Within DFT (r2SCAN), wurtzite-structure AlN containing 8.33 at.% lithium and 8.33 at.% phosphorus relative to total cations (stress-free, one Al40Li4P4N48 SQS, homogeneous ferroelectric reversal along the path through the layered-hexagonal nonpolar reference) (remark: the same calculation in r2SCAN+rVV10 missed its lab check; real films switch at far lower fields) is found to have an intrinsic Ec from the steepest slope of the path (forward) of 24.8 MV/cm and an intrinsic coercive field for backward switching, from the steepest slope of the energy path of 24.1 MV/cm.

Within DFT (PBEsol), polar orthorhombic (Pca21) Hf0.5Zr0.5O2 with Mg on 6.25% of the cation sites and compensating vacancies on 3.12% of the O sites (Hf15Zr15Mg2O62 SQS (one configuration), (001) film strained biaxially by -2%, collective polarization reversal, anions crossing the cation planes, Pbcm-mediated) (remark: the same calculation in r2SCAN+rVV10 missed its lab check; real films switch at far lower fields) is found to have an intrinsic Ec from the steepest slope of the path (forward) of 23.7 MV/cm and an intrinsic coercive field for backward switching, from the steepest slope of the energy path of 14.7 MV/cm.

polar orthorhombic (Pca21) Hf0.5Zr0.5O2 with Be on 3.12% of the cation sites and compensating vacancies on 1.56% of the O sites ((111) film with εxx = εyy = -2% in the film plane, one Zr16Hf15BeO63 SQS supercell, all polar units switched together via the tetragonal phase) was studied in DFT (LDA) (remark: the same calculation in r2SCAN+rVV10 missed its lab check; the tetragonal structure is distorted; real films switch at far lower fields), where its intrinsic Ec from the steepest slope of the path (forward) equals 14.3 MV/cm and its intrinsic coercive field for backward switching, from the steepest slope of the energy path equals 8.7 MV/cm.

Within DFT (r2SCAN), polar orthorhombic (Pca21) HfO2 with Sr on 3.12% of the cation sites, compensating vacancies on 1.56% of the O sites and uncompensated vacancies on 1.56% of the O sites (stress-free, one quasi-random Hf31SrO62 cell, uniform polarization reversal with oxygen crossing the cation planes, through Pbcm) (remark: the same calculation in r2SCAN+rVV10 missed its lab check; real films switch at far lower fields) is found to have an intrinsic Ec from the steepest slope of the path (forward) of 19.1 MV/cm and an intrinsic coercive field for backward switching, from the steepest slope of the energy path of 19.3 MV/cm.

wurtzite-structure AlN containing 4.17 at.% indium and 4.17 at.% lutetium relative to total cations (stress-free, one Al44In2Lu2N48 SQS, homogeneous ferroelectric reversal along the path through the layered-hexagonal nonpolar reference) was studied in DFT (r2SCAN) (remark: the same calculation in r2SCAN+rVV10 missed its lab check; real films switch at far lower fields), where its intrinsic Ec from the steepest slope of the path (forward) equals 31.6 MV/cm and its intrinsic coercive field for backward switching, from the steepest slope of the energy path equals 31.1 MV/cm.

polar Pca2₁ ZrO2 with cation-site fractions of 6.25% La and 6.25% Nb (Zr28La2Nb2O64 SQS (one configuration), (001) film strained biaxially by 0%, collective polarization reversal, anions crossing the cation planes, Pbcm-mediated) was studied in DFT (PBEsol) (remark: the same calculation in r2SCAN+rVV10 missed its lab check; real films switch at far lower fields), where its intrinsic Ec from the steepest slope of the path (forward) equals 14.0 MV/cm and its intrinsic coercive field for backward switching, from the steepest slope of the energy path equals 13.8 MV/cm.

polar orthorhombic (Pca21) ZrO2 with Ga on 6.25% of the cation sites and compensating vacancies on 1.56% of the O sites (biaxially strained (+1%) (111) film, single Zr30Ga2O63 SQS, coherent polarization reversal by exchange of the polar and nonpolar spacer layers) was studied in DFT (PBEsol) (remark: the same calculation in r2SCAN+rVV10 missed its lab check; real films switch at far lower fields), where its intrinsic Ec from the steepest slope of the path (forward) equals 4.9 MV/cm and its intrinsic coercive field for backward switching, from the steepest slope of the energy path equals 2.9 MV/cm.

polar orthorhombic (Pca21) ZrO2 ((101) film at -3% biaxial strain, uniform polarization reversal with oxygen crossing the cation planes, through Pbcm) was studied in DFT (PBEsol) (remark: the same calculation in r2SCAN+rVV10 missed its lab check; real films switch at far lower fields), where its intrinsic Ec from the steepest slope of the path (forward) equals 11.5 MV/cm and its intrinsic coercive field for backward switching, from the steepest slope of the energy path equals 11.5 MV/cm.